ZnSnS2, 2D sheet, two layers, parallel, S over S by DFT-LDA => electronic DOS in a window of about ±0.2 eV centered on the Fermi energy 0.274 states/eV per atom
SnZrSe2S2 (C2), 1 + 1 superlattice by GLLB-SC => hole effective mass mh* harmonically averaged over directions 0.961 mₑ
AlLaTeSe (Pm), 1 + 1 superlattice by r2SCAN+D3(BJ) => calculated Eg 0.6 eV
B1 indium(II) selenide by DFT-LDA => electronic DOS in a window of about ±0.4 eV centered on the Fermi energy 0.440 states/eV per atom
Fe2Ta3 (I4/mmm) by hybrid DFT (HSE06) => electronic DOS in a window of about ±0.4 eV centered on the Fermi energy 0.626 states/eV per atom, spin polarization ratio near the Fermi energy -18.32 %, largest on-site spin moment 2.622 μ_B
NiY (P63/mmc) by rev-vdW-DF2 => electronic DOS in a window of about ±0.4 eV centered on the Fermi energy 0.680 states/eV per atom
Eu2Zn2SiGe (P-6m2), 1 + 1 superlattice by DFT (PBEsol) => electronic DOS in a window of about ±0.4 eV centered on the Fermi energy 2.364 states/eV per atom, spin polarization ratio near the Fermi energy 91.42 %, largest on-site spin moment 6.517 μ_B
CuCNSe (P63mc) by hybrid DFT (HSE06) => me* 0.46 mₑ
In2Ag3Cu3 (R-3m), 1 + 1 superlattice by DFT (r2SCAN) => volume 16 Å3/atom
Cd6YLa (P4/mmm), 1 + 1 superlattice by PET-OMAD-S (machine-learned potential) => volume 23 Å3/atom
HfPb2 (Cmcm) by rMS-RPBEl (remark: doubtful: it includes the strain energy of another functional's geometry) => formation energy per atom 0.1 eV atom⁻¹
Zr4SiGe (P4/mbm), 2 + 2 superlattice by DFT (r2SCAN) => formation energy per atom -0.8 eV atom⁻¹